{"compound": "Si dangling bond (backed by one Ge, one O and one Si) with B in place of the Si near the interface of HfO2/SiO2 on Si0.5Ge0.5(001) strained to Si", "system": "0.6 Å inside Si0.5Ge0.5 from interface 1, the top Si0.5Ge0.5 (001) surface capped by SiO2", "method": "HISS", "remark": "one site in one model; not checked against measurements", "passivation reaction energy (negative if exothermic) exchanging atoms with α-rhombohedral B and Si (Fermi level at mid-gap of Si0.5Ge0.5) [eV]": -0.31}